r²SCAN-D4/SMD//B3LYP-D4 with 12 explicit outer waters predicts that the reaction [Cu(H2O)6]²⁺ + C2H6O7P2²⁻ ⇌ [Cu(C2H6O7P2)(H2O)3] + 3 H2O in aqueous solution (ligand, in any protonation state: 1-hydroxyethane-1,1-diphosphonate) (remark: the same calculation in ωB97M-V/SMD missed its lab check; the method's mean absolute error on like measurements is 1.9 log units) has a log10 of the binding constant at 25 °C of 8.8. ωB97M-V/SMD//B3LYP-D4 with 12 explicit outer waters predicts that the ligand substitution [Ga(H2O)6]³⁺ + C6H4NO2⁻ → [Ga(C6H4NO2)(H2O)4]²⁺ + 2 H2O in water (ligand, in any protonation state: picolinate) (remark: this method missed its lab check; the method's mean absolute error on like measurements is 1.8 log units) has a log10 of the binding constant at 25 °C of 6.6 and a standard Gibbs energy of reaction at 25 °C of -37.6 kJ/mol. r²SCAN-D4/SMD//B3LYP-D4 with 12 explicit outer waters predicts that [Mn(NH3)2(H2O)4]²⁺ + NH3 ⇌ [Mn(NH3)3(H2O)3]²⁺ + H2O in water (remark: the same calculation in ωB97M-V/SMD missed its lab check; the method's mean absolute error on like measurements is 1.9 log units) has a log10 of the binding constant at 25 °C of 1.4. ωB97M-V/C-PCM//B3LYP-D4 with no outer waters predicts that the reaction [Ga(H2O)6]³⁺ + C2H8N2 ⇌ [Ga(C2H8N2)(H2O)4]³⁺ + 2 H2O in aqueous solution (ligand, in any protonation state: ethylenediamine) (remark: the same calculation in ωB97M-V/SMD missed its lab check) has a log10 of the binding constant at 25 °C of 22.6. DLPNO-CCSD(T)/CBS//B3LYP-D4 plus ωB97M-V/SMD solvation with no outer waters gives the aqueous equilibrium [AgCl2]⁻ + Cl⁻ ⇌ [AgCl3]²⁻ (remark: the same calculation in ωB97M-V/SMD missed its lab check; the method's mean absolute error on like measurements is 9.5 log units) a log10 of the binding constant at 25 °C of -1.0. r²SCAN-D4/SMD//B3LYP-D4 with 12 explicit outer waters predicts that the aqueous equilibrium [Ni(H2O)6]²⁺ + Cl⁻ ⇌ [NiCl(H2O)5]⁺ + H2O (remark: the same calculation in ωB97M-V/SMD missed its lab check; the method's mean absolute error on like measurements is 1.9 log units) has a log10 of the binding constant at 25 °C of -0.2. r²SCAN-D4/SMD//B3LYP-D4 with no outer waters predicts that the ligand exchange [Sr(H2O)9]²⁺ + C2H4NO2⁻ ⇄ [Sr(C2H4NO2)(H2O)7]⁺ + 2 H2O in aqueous medium (ligand, in any protonation state: glycinate) (remark: the same calculation in ωB97M-V/SMD missed its lab check; the method's mean absolute error on like measurements is 8.8 log units) has a log10 of the binding constant at 25 °C of 5.5. LC-ωPBE-D3(BJ)/SMD//B3LYP-D4 with no outer waters predicts that [Co(H2O)6]²⁺ + SO3²⁻ = [Co(SO3)(H2O)5] + H2O (aqueous) (ligand, in any protonation state: sulfite) (remark: the same calculation in ωB97M-V/SMD missed its lab check; the method's mean absolute error on like measurements is 8.8 log units) has a log10 of the binding constant at 25 °C of 15.4. PBE0-D3(BJ)/SMD//B3LYP-D4 with no outer waters predicts that [Fe(H2O)6]³⁺(aq) + H2PO2⁻(aq) ⇌ [Fe(H2PO2)(H2O)5]²⁺(aq) + H2O (ligand, in any protonation state: hypophosphite) (remark: the same calculation in ωB97M-V/SMD missed its lab check; the method's mean absolute error on like measurements is 8.8 log units) has a log10 of the binding constant at 25 °C of 14.6. ωB97M-V/SMD//B3LYP-D4 with no outer waters predicts that [Ni(H2O)6]²⁺ + C3H3N2⁻ = [Ni(C3H4N2)(OH)(H2O)4]⁺ + H2O (aqueous) (ligand, in any protonation state: imidazole) (remark: this method missed its lab check; the method's mean absolute error on like measurements is 8.1 log units) has a log10 of the binding constant at 25 °C of 10.3 and a standard Gibbs energy of reaction at 25 °C of -58.6 kJ/mol. PBE0-D3(BJ)/SMD//B3LYP-D4 with no outer waters predicts that the stepwise complex formation reaction [GaF(H2O)5]²⁺ + F⁻ ⇌ [GaF2(H2O)4]⁺ + H2O in aqueous medium (remark: the same calculation in ωB97M-V/SMD missed its lab check; the method's mean absolute error on like measurements is 8.8 log units) has a log10 of the binding constant at 25 °C of 22.8. ωB97M-V/SMD//B3LYP-D4 with 12 explicit outer waters plus a DLPNO-CCSD(T) correction found without them predicts that the aqueous equilibrium [Au(H2O)2]⁺ + C3H2O4²⁻ ⇌ [Au(C3H3O4)(OH)]⁻ + H2O (ligand, in any protonation state: malonate) (remark: the same calculation in ωB97M-V/SMD missed its lab check; the method's mean absolute error on like measurements is 2.3 log units) has a log10 of the binding constant at 25 °C of 4.0.